compound & symmetry & system & functional & result \\
\hline
MoTa & Cmmm & (100) facet, 8.0 Å film & PBEsol & E$_{surf}$ 3.5 J/m^2 \\
L11 CuPt & - & (10$\bar{1}$0) facet, 5.5 Å film & PBE & ⟨d$_{NN}$⟩ 2.597 Å; film thickness (nucleus to nucleus) 4.581 Å; minimum interatomic distance 2.552 Å \\
GaN$_{2}$Sc & R$\bar{3}$m & (11$\bar{2}$0) facet, 9.3 Å film & LDA & ionization energy 4.3 eV \\
Ba$_{3}$O$_{7}$Zr$_{2}$ & I4/mmm & neutral hydrogen in an interstitial position, 24-atom cell & PBEsol & maximum change in position of a host atom 0.225 Å \\
Nb8C7N & P-3m1 & - & PBE & ΔE$_{f}$ -0.6 eV/atom \\
AuPt & - & (110)-cut slab, about 12 Å thick ({100} on the underlying cubic axes), with Hg for the outermost Au & PW91 & work function Φ 5.0 eV \\
B$_{4}$MgTi & P6/mmm & (11$\bar{2}$0) facet, 6.0 Å film & LDA & E$_{surf}$ 3.7 J/m^2 \\
chalcopyrite As$_{2}$SiZn & I$\bar{4}$2d & neutral vacant silicon site, under -1% of biaxial strain in the (001) plane (on the ordered crystal's own axes), 32-atom cell & PBEsol & mean outward displacement of first-shell atoms from the defect site -0.304 Å; maximum change in position of a host atom 0.307 Å \\